rev-vdW-DF2 gives the band of the Si-H stretch of SiH bonded to three Si (4 modes per cell) at the reacting site before the step Si-H* + Hf(OMe)4 → Si-Hf(OMe)3* + MeOH on H/Si(100)-(2×1) at 1 ML coverage (one H on each dimerized Si) (1.2 nm² per periodic cell) an ω_harm (intensity-weighted mean) of 2082 cm-1. ωB97X-D3(BJ) gives the oxidative addition RhCl3(g) + N2H4(g) → Rh(NH2)2Cl3(g) a nitrogen–nitrogen distance for the ruptured bond in the reaction product of 3.11 Å, a residual Mayer bond order of the cleaved N-N bond in the product of 0.18, a Rh-N distance in the product (new bond) of 1.79 Å, a Mayer bond order between the newly bonded Rh and N atoms in the product of 1.31 and a Hirshfeld charge of the rhodium atom in the product of 0.61 e. PBEsol ΔSCF on r2SCAN+rVV10 geometries predicts that an N atom (bonded to 2 C and Hf, and to Cu of the surface; one of 2 alike) of intact adsorbed Hf(NEtMe)4 on bare Cu(111) (coverage 0.67 per nm²) (remark: not checked against measurements) has a core-level N 1s binding-energy shift (relative to N bonded to 2 C and Hf in gaseous Hf(NEtMe)4, after adding the adsorbate-free surface's work function) of 0.23 eV. r2SCAN meta-GGA gives In at the Σ5 (210)[001] symmetric tilt grain boundary in fcc Ir (substituting on the most compressed Ir site, one solute atom per 0.83 nm²) (remark: this method missed its lab check) a segregation energy relative to a substitutional site in bulk Ir (negative = favorable segregation) of -0.04 eV. LAK on r2SCAN geometries predicts that an O atom (bonded to 4 In; 3.35 Å from the defect) at interstitial H (charge +1; as a hydroxyl; nearest metals Ga at 2.5 Å, In at 2.5 Å, In at 2.6 Å, In at 2.6 Å and In at 3.1 Å) in a-In-Ga-O (cation ratio In:Ga = 3:1) (remark: such values missed their lab check; a learned potential made the glass) has a ¹⁷O quadrupole coupling constant (C_Q) of 3.16 MHz. DFT (PBEsol) predicts that rock salt Zn0.67Mg0.33O with In on 4.17% of the cation sites and compensating vacancies on 2.08% of the cation sites (stress-free, one quasi-random Zn29Mg16In2O48 cell) (remark: the same calculation in r2SCAN+rVV10 missed its lab check) has a relative energy (wurtzite phase = 0) of 38.4 meV per formula unit. DFT (PBEsol) predicts that the band of the O-H stretch of weakly hydrogen-bonded OH bonded to two Al (one mode per cell) at the reacting site after the step O-H* + Hf(MeCp)2Me(OMe) → O-Hf(MeCp)2(OMe)* + CH4 on hydroxylated α-Al2O3(0001), with 15.3 bridging OH per nm² (1.4 nm² cell) (remark: such values missed their lab check in r2SCAN+rVV10; the product may have lower forms) has a harmonic vibrational frequency of 3659 cm-1. r2SCAN meta-GGA predicts that AlCo [Pm-3m, no. 221] (uniaxial strain ⊥ (100), zero transverse strain) (remark: run without spin, though a magnetic state lies lower at the highest stress; past the first instability in r2SCAN) has an E_strain at tensile strain ε = 30% of 514.2 meV atom⁻¹, an E_strain at tensile strain ε = 33% of 590.3 meV atom⁻¹, an E_strain at tensile strain ε = 36% of 668.7 meV atom⁻¹, an E_strain at tensile strain ε = 39% of 748.8 meV atom⁻¹, an E_strain at tensile strain ε = 42% of 830.6 meV atom⁻¹ and an E_strain at tensile strain ε = 45% of 914.1 meV atom⁻¹. r2SCAN (VASP) predicts that H interstitial at the (111) coherent twin boundary in Au [Fm-3m, no. 225] (remark: not checked against measurements) has a defect–fault interaction energy at the energetically preferred fault site, negative if attractive of -0.030 eV. HSE06 on r2SCAN geometries predicts that an O atom (bonded to 1 In, 1 Ga and 1 Zn; 3.78 Å from the defect) at an O vacancy holding two H (charge 0; as two H on metals; the missing O was bonded to 3 In and 1 Zn; nearest metals Zn at 2.3 Å, In at 2.3 Å, In at 2.4 Å, In at 2.5 Å and In at 3.0 Å) in a-In–Ga–Zn–O with cation ratio In:Ga:Zn = 1:3:6 (remark: such values missed their lab check; a learned potential made the glass) has a ¹⁷O quadrupole coupling constant (C_Q) of 4.99 MHz. HSE06 on r2SCAN geometries gives an O atom (bonded to 1 In, 1 Ga and 2 Zn at 1.90 to 2.12 Å) in a-In–Ga–Zn–O with cation ratio In:Ga:Zn = 2:1:2 (quenched, defect-free, sample ID 6) (remark: such values missed their lab check; a learned potential made the glass) a ¹⁷O quadrupole coupling constant (C_Q) of 2.27 MHz. PBEsol on r2SCAN geometries predicts that K migration by the vacancy mechanism in Ru2Al3 [I4/mmm] (on Al's site, paired with a vacancy of Al) (remark: the same calculation in r2SCAN missed its lab check; an upper bound) has a diffusion activation energy at constant vacancy concentration of 0.94 eV. r2SCAN on HSE06 geometries gives the La_{Hf}–La_{Hf} pair in o-HfO2 [Pca21, no. 29] (charge -1, spin 1/2, about C1 symmetry, nucleus: La with 8 O at 2.22 to 3.01 Å, part of the defect, 6.37 Å from the atom with the most spin) (remark: this charge is never the stable one; the defect's images may have set the spin's place; the electron may be partly the host's own; the isotropic part lacks core polarization) an A_iso(¹³⁹La) of -0.68 MHz and an anisotropic ¹³⁹La hyperfine coupling constant b (A∥ = a + 2b) of 0.30 MHz. transition-state theory on PBEsol with r2SCAN+rVV10's prefactor gives an isolated Mn atom adsorbed at the B-type ledge of Re(0001) (triangular microfacet geometry) (remark: the same calculation in r2SCAN+rVV10 missed its lab check on barriers; only a scale, as the barrier is under 3 kT) a per-path rate constant for adatom hopping on the terrace at 100 °C of 1.3e+11 s⁻¹, a per-path rate constant for adatom hopping on the terrace at 250 °C of 2.7e+11 s⁻¹ and a per-path rate constant for adatom hopping on the terrace at 400 °C of 4e+11 s⁻¹. r2SCAN meta-GGA predicts that α-phase Ga2O3 (space group R-3c) with 6.25% of the Ga atoms replaced by Si (2.6×10²¹ cm⁻³) (periodic charge-neutral doping, pristine r2SCAN lattice constants, SOC not included) (remark: not checked against measurements) has a Fermi energy referenced to the CBM (RBA, dopant-free host, same electron density) of 1.804 eV and a DOS at the Fermi level in the rigid-band approximation (undoped host, same electron density) of 3e+21 per eV per cm³. r2SCAN meta-GGA predicts that an O atom (bonded to 3 In; 2.80 Å from the defect) at interstitial H (charge -1; as a hydroxyl; nearest metals Zn at 2.3 Å, Zn at 2.4 Å, In at 2.6 Å, Ga at 2.6 Å and Ga at 2.7 Å) in amorphous In-Ga-Zn oxide (In:Ga:Zn = 2:3:1) (remark: such values missed their lab check; a learned potential made the glass; metals trap two of the electrons, and in HSE06 such forms are almost never as stable as charge +1; includes a lasting rearrangement of the glass) has a ¹⁷O quadrupole coupling constant (C_Q) of 4.86 MHz and an electric field gradient asymmetry parameter of 0.17.